With revTPSS, we obtain for inverse Heusler GaFeMn$_2$ (space group F$\bar{4}$3m, #216) (-1% equibiaxial strain in (001)) a density of states within about 0.2 eV of the Fermi level of 0.935 states/eV per atom, a mean Fermi velocity of 1.646 10⁵ m/s, a spin polarisation near the Fermi level of 20.59 % and a largest spin moment on one atom of 3.007 μB. With HSE06 hybrid DFT, we obtain for CdCu$_2$I$_4$ (space group P$\bar{4}$2m, #111) a computed smallest direct gap of 2.440 eV. With DFT (PBEsol), we obtain for SnAgBaNaS$_4$ (space group I$\bar{4}$, #82) a computed band gap of 1.05 eV. With PET-OMat-S (machine-learned potential), we obtain for RuW$_2$Ti$_2$ (space group I4/mmm, #139) a formation energy of -0.35 eV per atom. With evGW@r2SCAN, we obtain for ordered Mg$_{0.75}$Hg$_{0.25}$S (space group P$\bar{4}$3m, #215) (under 3 GPa pressure) a computed smallest direct gap of 4.014 eV. Calculations on Bi2SnSe5 (space group P1) with r2SCAN+D3(BJ) yield an electron effective mass of 0.63 electron masses. Calculations on VTl$_3$Se$_4$ (space group I$\bar{4}$3m, #217) (+1.5% equibiaxial strain in (111)) with r2SCAN meta-GGA yield a lowest optical phonon at the zone centre (negative if imaginary) of 29.42 cm⁻¹, a mean electronic relative permittivity of 8.017 and a long-wavelength refractive index (mean over directions) of 2.831. Calculations on KYIn2Br6 (space group R3) with DFT (PBEsol) yield a lowest optical phonon at the zone centre (negative if imaginary) of 34.11 cm⁻¹, a mean electronic relative permittivity of 3.878, a long-wavelength refractive index (mean over directions) of 1.969 and a birefringence (extraordinary less ordinary index) of -0.053.